Computed values

Calculations on a Zn atom (neighbours O at 1.90, 1.91 and 2.00 Å; nearest metal Zn at 3.03 Å; 2.76 Å from the defect) at an O vacancy (charge +2; the missing O was bonded to 3 In and 1 Zn; nearest metals In at 2.3 Å, In at 2.4 Å, In at 2.7 Å, Zn at 2.8 Å and Zn at 3.2 Å) in amorphous indium-zinc oxide (1:5 In:Zn) with HSE06 ΔSCF on r2SCAN geometries (remark: not checked against measurements; a learned potential made the glass; without the cell's charged background, about 0.2 eV higher per unit of positive charge) yield a ΔE_B(Zn 2p) with respect to the pristine-film Zn average of 1.05 eV.
Calculations on a Zn atom (bonded to 4 O; 3.62 Å from the defect) at an O vacancy holding one H (charge -1; as H on metal; the missing O was bonded to 3 In and 2 Zn; nearest metals In at 1.8 Å, Zn at 2.1 Å, In at 2.3 Å, In at 2.8 Å and Zn at 2.9 Å) in amorphous indium-zinc oxide (1:2 In:Zn) with r²SCAN (remark: such values missed their lab check; a learned potential made the glass; it may ionize in a larger cell; metals trap two of the electrons, and in HSE06 such forms are almost never as stable as charge +1; the sign means little, as η is near 1) yield a C_Q(⁶⁷Zn) of 5.4 MHz and a quadrupolar asymmetry parameter η_Q of 0.97.
With r2SCAN-D4//ωB97X-D3(BJ), we obtain for gaseous W(CO)5(NMe3) (name: pentacarbonyl(trimethylamine)tungsten) (remark: not checked against measurements) a vertical ionization potential of 7.67 eV, an adiabatic ionization potential of 7.61 eV, a vertical electron affinity EA_v of 0.55 eV, an adiabatic electron affinity (AEA) of 1.03 eV and a vertical photodetachment energy of the anion of 1.29 eV.
Calculations on Ag on Ga's site in zinc-blende GaP in F-43m (net spin 2 μB at charge 0 and 1 μB at charge -1) with HISS (remark: the spin is unsure; such values missed their lab check) yield a PL band width W(0 K) for electron capture by the 0 state of 0.14 eV and an emission FWHM at 0 K for hole capture in charge state -1 of 0.13 eV.
With harmonic transition-state theory on r2SCAN+rVV10//rev-vdW-DF2, we obtain for the reaction NiCp(NO)* → Ni(NO)* + (Cp)* on Ni/Si-terminated NiSi(111) precovered with 4.3 I per nm² (lateral cell area: 1.16 nm²) (remark: the same calculation in rev-vdW-DF2 missed its lab check on clean surfaces' barriers; the layer rearranges into a higher form than its reference, and a lower one may exist; the saddle has no imaginary mode on a rigid slab; DFT didn't follow the whole path; the saddle is mainly another motion than the bond's breaking; may be too fast, as any rise to the separated fragments isn't counted; further bonds break past the saddle) a log10 of the forward rate constant in s⁻¹ at 200 °C of -4.8, a log10 of the forward rate constant in s⁻¹ at 300 °C of -1.8 and a log10 of the forward rate constant in s⁻¹ at 400 °C of 0.3.
With RPBE, we obtain for one Hf adatom at the triangular-microfaceted B step of the Pd(111) surface (remark: the adatom is metastable, as it's lower once it enters or rearranges the surface; the slab's magnetism may be an artefact) an energy change on moving from the terrace to the foot of the step of -1.233 eV.
With GGA-PBEsol, we obtain for monoclinic (P21/c) Hf0.5Zr0.5O2 with Sr on 6.25% of the cation sites and W on 6.25% of the cation sites (stress-free, one quasi-random Hf14Zr14Sr2W2O64 cell) (remark: not checked against measurements) a mean electronic dielectric constant of 5.23.
With r2SCAN on r2SCAN+rVV10 geometries, we obtain for a C atom (bonded to 3 H and N; one of 3 alike) of intact adsorbed NMe3 on amorphous SiO2 with 4.1 F per nm² (coverage 0.69 per nm²) (remark: one small patch, and a learned potential made the glass; the surface is metastable, as it has a lower form) an atoms-in-molecules (AIM) charge on C in the ground state of 0.25 e, an atoms-in-molecules (AIM) charge on C with the core vacancy present and its charge counted of -0.79 e, a Bader electrons gained by the adsorbate upon core-hole creation (overestimates the charge transfer) of 0.08 and an initial-state ΔBE(C 1s) range across like atoms (max − min) of 0.05 eV.
Calculations on the (Ca_{Hf} + Liᵢ) complex in monoclinic hafnia (charge -1, atom: O with 2 Hf at 1.99 to 2.07 Å, 1 Li at 2.04 Å and 1 Ca at 2.26 Å, 2.0 Å from the defect) with PBEsol ΔSCF on r2SCAN geometries (remark: such values missed their lab check) yield a ΔE_B(O 1s) relative to the same site in the perfect lattice of -0.61 eV and an O 1s BE shift referenced to the mean over O sites in the pristine host of -0.85 eV.
Calculations on F on O's site next to Li on Ga's site in beta-Ga2O3 in C2/m (charge +1, spin 1, on the Ga site with 4 O at a mean 1.84 Å and the O site with 3 Ga at a mean 1.91 Å, about Cs symmetry, nucleus: Ga with 4 O at 1.83 to 1.86 Å, 3.31 Å from the atom with the most spin, mean of 2 alike) with HSE yield a ⁶⁹Ga quadrupolar coupling constant C_Q of 17.4 MHz, an electric field gradient asymmetry parameter of 0.80, an atomic spin population (Voronoi partitioning) of -0.002 electrons, a PAW-sphere s spin population of the atom of -0.001 electrons, a site-projected net spin of p character (PAW sphere) of -0.002 electrons and a d-orbital spin population in the atom's PAW sphere of 0.001 electrons.
With r²SCAN, we obtain for diffusion of the pair of substitutional Co and a vacancy on Si sites in bulk C11b WSi2 (remark: not checked against measurements) a migration barrier E_m of 0.51 eV.
Calculations on an O atom (bonded to 3 Ga at 1.82 to 1.96 Å) (the lower in coupling of 2 such) in amorphous In-Ga oxide (In:Ga = 1:5) (defect-free, quenched sample 5) with r²SCAN (remark: such values missed their lab check; a learned potential made the glass) yield a ¹⁷O C_Q of 4.18 MHz and a quadrupolar asymmetry parameter η_Q of 0.75.